First-principles data

Task: estimate the r2SCAN meta-GGA result for theta-phase CuAl2, (112)[1-10] symmetric tilt GB, Mn on Al site (substituting for Al 0.2 Å from the boundary plane, one solute atom per 0.83 nm²) (remark: not checked against measurements).
Answer: impurity segregation energy with respect to a substitutional lattice site in bulk CuAl2 (negative if bound) -0.22 eV